Computed values

## amorphous HfO$_2$ with 6.7 OH/nm², reaction O-H* + HfCp(NMe2)3 → O-Hf(C5H5)(NMe2)2* + HNMe2 (HfCp(NMe2)3 = (cyclopentadienyl)tris(dimethylamido)hafnium) at a full inhibitor layer of CF3COOH (bound by CF3COOH + OH* → C2O2F3* + H2O; 4.2 per nm²), 1.19 nm² cell, gas at 10 Pa
transition-state theory on rev-vdW-DF2//r²SCAN+rVV10 results
remark: not checked against measurements; a surface atom is drawn up, over an unknown barrier; an unconfirmed saddle; one patch of a glass that a learned potential made; with estimated vibrations
log10(r$_{net}$ / s⁻¹) per site at 150 °C, competing reactions neglected: -17.9
log10(r$_{net}$ / s⁻¹) per site at 250 °C, competing reactions neglected: -15.3
log10(r$_{net}$ / s⁻¹) per site at 350 °C, competing reactions neglected: -13.6

## bare molybdenum(110), reaction MoO2(acac)2 → MoO(acac)2* + O* (MoO2(acac)2 = bis(acetylacetonato)dioxomolybdenum) at a full inhibitor layer of aniline (bound by aniline → C6H6N* + ½ H2; 2.6 per nm²), 1.54 nm² cell, gas at 10 Pa
transition-state theory on optB88-vdW//r²SCAN+rVV10 results
remark: not checked against measurements; from a constrained structure, not a true saddle; the product can fall back, so it assumes a further step that takes 1 s; with estimated vibrations
log10(r$_{net}$ / s⁻¹) per site at 150 °C, competing reactions neglected: -1.6
log10(r$_{net}$ / s⁻¹) per site at 250 °C, competing reactions neglected: -2.0
log10(r$_{net}$ / s⁻¹) per site at 350 °C, competing reactions neglected: -3.7

## methylated a-SiO$_2$ representing SiOCH, with surface densities of 2.8 nm⁻² for Si-CH$_3$ and 1.4 nm⁻² for OH, reaction O-H* + SiH(NMe2)3 → O-SiH(NMe2)2* + HNMe2 (SiH(NMe2)3 = tris(dimethylamino)silane), 1.45 nm² cell, gas at 10 Pa
transition-state theory on optB88-vdW//r²SCAN+rVV10 results
remark: r2SCAN+rVV10 missed its lab check on sticking probabilities; a higher saddle may lie on the way; one patch of a glass that a learned potential made; the slab may have a lower form
log10(r$_{net}$ / s⁻¹) per site at 150 °C, competing reactions neglected: 2.4
log10(r$_{net}$ / s⁻¹) per site at 250 °C, competing reactions neglected: 1.3
log10(r$_{net}$ / s⁻¹) per site at 350 °C, competing reactions neglected: 0.6
log10(r$_{net}$ / s⁻¹) per site at 450 °C, competing reactions neglected: 0.1

## bare ruthenium(0001), reaction Hf(OiPr)4 → C12H27HfO4* + H* (by C-H scission; Hf(OiPr)4 = tetraisopropoxohafnium) at a full inhibitor layer of aniline (bound by aniline → C6H6N* + ½ H2; 1.9 per nm²), less one molecule per cell,, 1.57 nm² cell, gas at 10 Pa
transition-state theory on r²SCAN+rVV10 results
remark: not checked against measurements; assumes that the H is carried off; with estimated vibrations
log10(r$_{net}$ / s⁻¹) per site at 150 °C, competing reactions neglected: 2.4
log10(r$_{net}$ / s⁻¹) per site at 250 °C, competing reactions neglected: 3.9
log10(r$_{net}$ / s⁻¹) per site at 350 °C, competing reactions neglected: 4.0

## β-Si$_3$N$_4$(0001) with 6.0 × 10¹⁴ cm⁻² OH and 6.0 × 10¹⁴ cm⁻² NH, reaction O-H* + HfCp2Cl2 → O-Hf(C5H5)2Cl* + HCl (HfCp2Cl2 = dichlorobis(cyclopentadienyl)hafnium), 1.50 nm² cell, gas at 10 Pa
transition-state theory on HSE06-D3(BJ)//r²SCAN+rVV10 results
remark: r2SCAN+rVV10 missed its lab check on sticking probabilities; the saddle may be that of another motion; the slab has a lower form
log10(r$_{net}$ / s⁻¹) per site at 150 °C, competing reactions neglected: -1.0
log10(r$_{net}$ / s⁻¹) per site at 250 °C, competing reactions neglected: -1.0
log10(r$_{net}$ / s⁻¹) per site at 350 °C, competing reactions neglected: -1.0
log10(r$_{net}$ / s⁻¹) per site at 450 °C, competing reactions neglected: -1.0

## bare copper(111), reaction [C4H9O3P]H* + Hf(OtBu)4 → [C4H9O3P]Hf(OtBu)3* + tBuOH (Hf(OtBu)4 = tetrakis(tert-butoxo)hafnium) at a full inhibitor layer of butylphosphonic acid (bound by BuPO3H2 → PC4H10O3* + ½ H2; 5.4 per nm²), less one molecule per cell,, 1.48 nm² cell, gas at 10 Pa
transition-state theory on r²SCAN+rVV10 results
remark: not checked against measurements; a chelated product may be lower; a higher saddle may lie on the way; a product has no bond to the surface, and might desorb; an unconfirmed saddle; the reference layer relaxed to a lower form; the separated products may be too high; with estimated vibrations
log10(r$_{net}$ / s⁻¹) per site at 150 °C, competing reactions neglected: -30.2
log10(r$_{net}$ / s⁻¹) per site at 250 °C, competing reactions neglected: -25.3
log10(r$_{net}$ / s⁻¹) per site at 350 °C, competing reactions neglected: -21.9

## amorphous TiO$_2$ with 4.1 OH/nm², reaction [C5H13O2Si]* + Ru(tmm)(CO)3 → [C5H13O2Si]Ru(tmm)(CO)2* + CO (Ru(tmm)(CO)3 = tricarbonyl(trimethylenemethane)ruthenium) at a full inhibitor layer of trimethoxy(propyl)silane (bound by Si(nPr)(OMe)3 + H* → SiC5H13O2* + CH4O; 2.0 per nm²), less one molecule per cell,, 1.46 nm² cell, gas at 10 Pa
transition-state theory on HSE06-D3(BJ)//r²SCAN+rVV10 results
remark: not checked against measurements; one patch of a glass that a learned potential made; with estimated vibrations
log10(r$_{net}$ / s⁻¹) per site at 150 °C, competing reactions neglected: -17.2
log10(r$_{net}$ / s⁻¹) per site at 250 °C, competing reactions neglected: -14.2
log10(r$_{net}$ / s⁻¹) per site at 350 °C, competing reactions neglected: -12.1

## bare TiN(100), reaction Ru(tmm)(CO)3 → Ru(tmm)(CO)2* + CO* (Ru(tmm)(CO)3 = tricarbonyl(trimethylenemethane)ruthenium) at a full inhibitor layer of ethanol (bound by EtOH → C2H5O* + ½ H2; 6.7 per nm²), 1.78 nm² cell, gas at 10 Pa
transition-state theory on rev-vdW-DF2//r²SCAN+rVV10 results
remark: not checked against measurements; its electronic state is in doubt; the product can fall back, so it assumes a further step that takes 1 s; with estimated vibrations
log10(r$_{net}$ / s⁻¹) per site at 150 °C, competing reactions neglected: -28.2
log10(r$_{net}$ / s⁻¹) per site at 250 °C, competing reactions neglected: -23.8
log10(r$_{net}$ / s⁻¹) per site at 350 °C, competing reactions neglected: -22.0

## AlN(0001) with 0.75 ML NH$_2$ + 0.25 ML NH$_3$ on the surface Al atoms, reaction N-H* + Ru(C6H6)(chd) → N-Ru(C6H6)(chd·H)* (Ru(C6H6)(chd) = (benzene)(1,3-cyclohexadiene)ruthenium), 1.00 nm² cell, gas at 10 Pa
transition-state theory on rev-vdW-DF2//r²SCAN+rVV10 results
remark: this method missed its lab check on sticking probabilities; a lower path may exist; includes a surface proton's move; the polar slab has an unscreened field; the product can fall back, so it assumes a further step that takes 1 s
log10(r$_{net}$ / s⁻¹) per site at 150 °C, competing reactions neglected: -26.8
log10(r$_{net}$ / s⁻¹) per site at 250 °C, competing reactions neglected: -24.6
log10(r$_{net}$ / s⁻¹) per site at 350 °C, competing reactions neglected: -23.1
log10(r$_{net}$ / s⁻¹) per site at 450 °C, competing reactions neglected: -22.0

## bare cobalt(0001), reaction Ru(EtCp)2 → C14H17Ru* + H* (by C-H scission; Ru(EtCp)2 = bis(ethylcyclopentadienyl)ruthenium) at a full inhibitor layer of acetylacetone (enol) (bound by Hacac → C5H7O2* + ½ H2; 2.7 per nm²), 1.47 nm² cell, gas at 10 Pa
transition-state theory on rev-vdW-DF2//r²SCAN+rVV10 results
remark: not checked against measurements; assumes that the H is carried off; the inhibitors move aside, over an unknown barrier; with estimated vibrations
log10(r$_{net}$ / s⁻¹) per site at 150 °C, competing reactions neglected: -24.1
log10(r$_{net}$ / s⁻¹) per site at 250 °C, competing reactions neglected: -19.8
log10(r$_{net}$ / s⁻¹) per site at 350 °C, competing reactions neglected: -16.8

## amorphous Ta$_2$O$_5$ with 4.7 OH/nm², reaction C3H9Si* + H2O → C3H10OSi + H* at a full inhibitor layer of (dimethylamino)trimethylsilane (bound by SiMe3(NMe2) + H* → SiC3H9* + C2H7N; 3.9 per nm²), 1.27 nm² cell, gas at 10 Pa
transition-state theory on ωB97M-V//r²SCAN+rVV10 results
remark: r2SCAN+rVV10 missed its lab check on layers' densities and losses; a higher saddle may lie on the way; one patch of a glass that a learned potential made; the loss may only thin the layer; the slab has a lower form; with estimated vibrations
log10(r$_{net}$ / s⁻¹) per site at 150 °C, competing reactions neglected: -12.0
log10(r$_{net}$ / s⁻¹) per site at 250 °C, competing reactions neglected: -9.4
log10(r$_{net}$ / s⁻¹) per site at 350 °C, competing reactions neglected: -7.7
log10(r$_{net}$ / s⁻¹) per site at 450 °C, competing reactions neglected: -6.4

## clean C54-TiSi$_2$(001), reaction Ru(tmm)(CO)3 → Ru(CO)3* + tmm* (Ru(tmm)(CO)3 = tricarbonyl(trimethylenemethane)ruthenium) at a full inhibitor layer of butanethiol (bound by BuSH → C4H9S* + H*; 5.1 per nm²), 1.57 nm² cell, gas at 10 Pa
transition-state theory on optB88-vdW//r²SCAN+rVV10 results
remark: not checked against measurements; a surface atom is drawn up, over an unknown barrier; from a constrained structure, not a true saddle; its electronic state is in doubt; other bonds change too; the final products' energy is unknown; the slab has a lower form; with estimated vibrations
log10(r$_{net}$ / s⁻¹) per site at 150 °C, competing reactions neglected: -37.0
log10(r$_{net}$ / s⁻¹) per site at 250 °C, competing reactions neglected: -30.4
log10(r$_{net}$ / s⁻¹) per site at 350 °C, competing reactions neglected: -25.8

## hydroxylated monoclinic ZrO2(-111), with 4.5 bridging OH per nm², reaction [C4H9S]* + Hf(NMe2)4 → NMe2* + [C4H9S]Hf(NMe2)3 (Hf(NMe2)4 = tetrakis(dimethylamido)hafnium) at a full inhibitor layer of butanethiol (bound by BuSH + OH* → C4H9S* + H2O; 3.0 per nm²), 1.33 nm² cell, gas at 10 Pa
transition-state theory on optB88-vdW//r²SCAN+rVV10 results
remark: not checked against measurements; in the adsorbed product the ligand only bridges to the surface; no saddle was found; the products lie above the transition state; with estimated vibrations
log10(r$_{net}$ / s⁻¹) per site at 150 °C, competing reactions neglected: -6.0
log10(r$_{net}$ / s⁻¹) per site at 250 °C, competing reactions neglected: -4.2
log10(r$_{net}$ / s⁻¹) per site at 350 °C, competing reactions neglected: -3.2

## bare W(110), reaction Hf(NMe2)4 → C8H23HfN4* + H* (by C-H scission; Hf(NMe2)4 = tetrakis(dimethylamido)hafnium) at a full inhibitor layer of C6H6 (bound by C6H6 → C6H5* + ½ H2; 2.7 per nm²), 1.48 nm² cell, gas at 10 Pa
transition-state theory on rev-vdW-DF2//r²SCAN+rVV10 results
remark: not checked against measurements; a product has no bond to the surface, and might desorb; assumes that the H is carried off; with estimated vibrations
log10(r$_{net}$ / s⁻¹) per site at 150 °C, competing reactions neglected: -14.3
log10(r$_{net}$ / s⁻¹) per site at 250 °C, competing reactions neglected: -12.8
log10(r$_{net}$ / s⁻¹) per site at 350 °C, competing reactions neglected: -11.8

## Si(100) (2×1) reconstructed surface with every dimer atom capped by one H, reaction hexyne → C6H10* (in which the surface's Si-Si bond parts; hexyne = 3-hexyne), 1.18 nm² cell, gas at 10 Pa
transition-state theory on HSE06-D3(BJ)//r²SCAN+rVV10 results
remark: r2SCAN+rVV10 missed its lab check on sticking probabilities; with estimated vibrations
log10(r$_{net}$ / s⁻¹) per site at 150 °C, competing reactions neglected: -18.0
log10(r$_{net}$ / s⁻¹) per site at 250 °C, competing reactions neglected: -14.7
log10(r$_{net}$ / s⁻¹) per site at 350 °C, competing reactions neglected: -12.5
log10(r$_{net}$ / s⁻¹) per site at 450 °C, competing reactions neglected: -10.8

## amorphous Al$_2$O$_3$ with 7.2 OH/nm², reaction SiH3(nBu) → SiH2(nBu)* + H* (SiH3(nBu) = butylsilane), 1.11 nm² cell, gas at 10 Pa
transition-state theory on r²SCAN+rVV10 results
remark: this method missed its lab check on sticking probabilities; includes a surface proton's move; one patch of a glass that a learned potential made; the product can fall back, so it assumes a further step that takes 1 s; the product is barely a minimum; the slab has a lower form; with estimated vibrations
log10(r$_{net}$ / s⁻¹) per site at 150 °C, competing reactions neglected: -18.1
log10(r$_{net}$ / s⁻¹) per site at 250 °C, competing reactions neglected: -17.6
log10(r$_{net}$ / s⁻¹) per site at 350 °C, competing reactions neglected: -17.3
log10(r$_{net}$ / s⁻¹) per site at 450 °C, competing reactions neglected: -17.1

## amorphous MoO$_3$ with 4.1 OH/nm² (model of the native oxide on Mo), reaction [C4H9S]* + Hf(NMe2)4 → NMe2* + [C4H9S]Hf(NMe2)3 (Hf(NMe2)4 = tetrakis(dimethylamido)hafnium) at a full inhibitor layer of butanethiol (bound by BuSH + OH* → C4H9S* + H2O; 4.1 per nm²), less one molecule per cell,, 1.46 nm² cell, gas at 10 Pa
transition-state theory on optB88-vdW//r²SCAN+rVV10 results
remark: not checked against measurements; in the adsorbed product the ligand only bridges to the surface; no saddle was found; one patch of a glass that a learned potential made; the products lie above the transition state; with estimated vibrations
log10(r$_{net}$ / s⁻¹) per site at 150 °C, competing reactions neglected: -7.2
log10(r$_{net}$ / s⁻¹) per site at 250 °C, competing reactions neglected: -5.1
log10(r$_{net}$ / s⁻¹) per site at 350 °C, competing reactions neglected: -3.7

## amorphous WO$_3$ surface bearing 4.1 OH groups per square nanometer, a model of the native oxide on W metal, reaction [C4H9S]* + MoCl5 → Cl* + [C4H9S]MoCl4 at a full inhibitor layer of butanethiol (bound by BuSH + OH* → C4H9S* + H2O; 4.1 per nm²), less one molecule per cell,, 1.46 nm² cell, gas at 10 Pa
transition-state theory on optB88-vdW//r²SCAN+rVV10 results
remark: not checked against measurements; from a constrained structure, not a true saddle; one patch of a glass that a learned potential made; with estimated vibrations
log10(r$_{net}$ / s⁻¹) per site at 250 °C, competing reactions neglected: -1.2
log10(r$_{net}$ / s⁻¹) per site at 400 °C, competing reactions neglected: -0.3
log10(r$_{net}$ / s⁻¹) per site at 550 °C, competing reactions neglected: -0.3

## wurtzite CoO(0001) with 5.7 bridging OH per nm² (a model of cobalt's native oxide), reaction [C4H9S]* + Hf(NMe2)4 → NMe2* + [C4H9S]Hf(NMe2)3 (Hf(NMe2)4 = tetrakis(dimethylamido)hafnium) at a full inhibitor layer of butanethiol (bound by BuSH + OH* → C4H9S* + H2O; 5.7 per nm²), less one molecule per cell,, 1.40 nm² cell, gas at 10 Pa
transition-state theory on optB88-vdW//r²SCAN+rVV10 results
remark: not checked against measurements; from a constrained structure, not a true saddle; the final products' energy is unknown; this method nearly closes the oxide's gap; with estimated vibrations
log10(r$_{net}$ / s⁻¹) per site at 150 °C, competing reactions neglected: -55.3
log10(r$_{net}$ / s⁻¹) per site at 250 °C, competing reactions neglected: -45.8
log10(r$_{net}$ / s⁻¹) per site at 350 °C, competing reactions neglected: -39.3

## bare platinum(111), reaction Hf(NMe2)4 → Hf(NMe2)3* + NMe2* (Hf(NMe2)4 = tetrakis(dimethylamido)hafnium) at a full inhibitor layer of aniline (bound by aniline → aniline*; 1.8 per nm²), 1.67 nm² cell, gas at 10 Pa
transition-state theory on optB88-vdW//r²SCAN+rVV10 results
remark: not checked against measurements; an unconfirmed saddle; other bonds change too; the inhibitors move aside, over an unknown barrier; the product can fall back, so it assumes a further step that takes 1 s; with estimated vibrations
log10(r$_{net}$ / s⁻¹) per site at 150 °C, competing reactions neglected: -12.7
log10(r$_{net}$ / s⁻¹) per site at 250 °C, competing reactions neglected: -11.7
log10(r$_{net}$ / s⁻¹) per site at 350 °C, competing reactions neglected: -11.7